{"formula": "Mo2FeKO8", "sg": "C2/c", "xc": "r2SCAN+U", "main component Vzz of the EFG tensor at Mo [×10²¹ V/m²]": 2.55, "ηQ(Mo)": 0.08, "unsigned quadrupole coupling constant (QCC) of Mo [MHz]": 1.36, "highest Mo NQR frequency [MHz]": 0.406}